First-principles data

K₂Ag₂GeS₄ (001) (Fddd, no. 70), d_slab = 15.5 Å | r2SCAN | EA: 2.68 eV